First-principles data

We ran DFT-r2SCAN on a (001) slab of Fe5GeNi6 (about 10 Å thick (on the ordered crystal's own axes), with Co for the outermost Fe) and found that its density of states within about 0.2 eV of the Fermi level is 0.588 states/eV per atom, its spin polarisation near the Fermi level is -53.19 % and its largest spin moment on one atom is 3.006 μB.
When a (100) slab of AsBa2 (space group I4/mmm) (9.8 Å film) is calculated with DFT-r2SCAN, the density of states within about 0.2 eV of the Fermi level is 0.643 states/eV per atom.
When the (101) surface of Nb5Se4 (space group I4/m) (6.4 Å film) is calculated with HSEsol, the density of states within about 0.2 eV of the Fermi level is 0.333 states/eV per atom.
We ran r2SCAN+rVV10 on Co2CuTi2 (space group P4/mbm) and found that its density of states within about 0.2 eV of the Fermi level is 0.751 states/eV per atom.
When Al3Ca3NiSi2 (space group P-62m) is calculated with DFT-HSE06 (remark: doubtful), the density of states within about 0.2 eV of the Fermi level is 0.345 states/eV per atom.
When a (100) slab of Nb5W4 (space group I4/mmm) (9.7 Å film) is calculated with vdW-DF3-opt1 (remark: doubtful), the density of states within about 0.2 eV of the Fermi level is 1.021 states/eV per atom.
We ran r2SCAN+SOC on a (11-20) slab of Mo2Ru3W (space group P-6m2) (8.2 Å film) and found that its density of states within about 0.2 eV of the Fermi level is 0.871 states/eV per atom.
We ran DFT (LDA) on a (100) slab of CrHfN (space group P4/nmm) (9.3 Å film) (remark: doubtful) and found that its density of states within about 0.2 eV of the Fermi level is 0.588 states/eV per atom, its spin polarisation near the Fermi level is 6.80 % and its largest spin moment on one atom is 1.642 μB.
We ran DFT-PBEsol on ScSeZr (space group P4/nmm) and found that its density of states within about 0.2 eV of the Fermi level is 0.850 states/eV per atom, its shear modulus (Hill average) is 45.16 GPa, its Young's modulus (Hill average) is 115.8 GPa, its elastic constant C11 is 131.7 GPa, its elastic constant C12 is 80.94 GPa and its elastic constant C13 is 50.03 GPa.
We ran DFT-PBEsol on the (101) surface of SrCo2Sb2 (space group I4/mmm) (4.0 Å film) and found that its density of states within about 0.2 eV of the Fermi level is 1.020 states/eV per atom, its spin polarisation near the Fermi level is 10.97 % and its largest spin moment on one atom is 0.757 μB.
We ran DFT (LDA) on a sheet of Zr3S2Se3Te (space group Cm) (2 layers) and found that its density of states within about 0.2 eV of the Fermi level is 0.137 states/eV per atom.
When a (100) slab of AlNi4 (space group Imma) (7.6 Å film) is calculated with DFT-r2SCAN, the density of states within about 0.2 eV of the Fermi level is 0.873 states/eV per atom, the spin polarisation near the Fermi level is -51.34 % and the largest spin moment on one atom is 0.672 μB.
We ran HISS on a (110) slab of CoMgRuSi (space group F-43m) (8.2 Å film) and found that its density of states within about 0.2 eV of the Fermi level is 0.371 states/eV per atom.
When Fe2Pt4Pd3 (space group C2/m) is calculated with EV93, the density of states within about 0.2 eV of the Fermi level is 0.849 states/eV per atom, the spin polarisation near the Fermi level is -31.79 % and the largest spin moment on one atom is 3.245 μB.
When the (11-20) surface of Ti4InC2P (space group P-6m2) (4.7 Å film) is calculated with DFT (LDA), the density of states within about 0.2 eV of the Fermi level is 0.716 states/eV per atom.
When the (001) surface of Au3In2Bi2 (space group C2/m) (11.5 Å film) is calculated with DFT-HSE06, the density of states within about 0.2 eV of the Fermi level is 0.300 states/eV per atom.
We ran DFT-PBEsol on a (110) slab of CoMnRhZn (space group F-43m) (6.1 Å film) and found that its density of states within about 0.2 eV of the Fermi level is 1.120 states/eV per atom, its spin polarisation near the Fermi level is 25.98 % and its largest spin moment on one atom is 3.364 μB.
When a (100) slab of Br2Cl4Rb2Ru (space group I4/mmm) (10.7 Å film) is calculated with DFT-PBEsol, the density of states within about 0.2 eV of the Fermi level is 0.694 states/eV per atom, the spin polarisation near the Fermi level is -99.95 % and the largest spin moment on one atom is 1.334 μB.
When a (11-20) slab of PtSeTe (space group P3m1) (5.9 Å film) is calculated with DFT (LDA), the density of states within about 0.2 eV of the Fermi level is 0.370 states/eV per atom.
When a (110) slab of AuMg2Sr (space group Cmcm) (8.2 Å film) is calculated with BEEF-vdW (remark: doubtful), the density of states within about 0.2 eV of the Fermi level is 0.805 states/eV per atom.
We ran r2SCAN+SOC on a (101) slab of PtTa (space group P4/mmm) (18.4 Å film) and found that its density of states within about 0.2 eV of the Fermi level is 0.653 states/eV per atom.
We ran DFT-HSE06 on a (100) slab of CoFePd2 (space group I4/mmm) (3.7 Å film) (remark: doubtful: the cells may be in different spin or electronic states, so their differences needn't come from the stated change) and found that its density of states within about 0.2 eV of the Fermi level is 0.312 states/eV per atom and its spin polarisation near the Fermi level is -19.68 %.
When a (110) slab of Cu2FeSc8 (space group C2/m) (4.5 Å film) is calculated with DFT-PBEsol, the density of states within about 0.2 eV of the Fermi level is 1.375 states/eV per atom.
When a (110) slab of Al2LaY (space group P4/mmm) (15.5 Å film) is calculated with DFT-HSE06, the density of states within about 0.2 eV of the Fermi level is 0.334 states/eV per atom.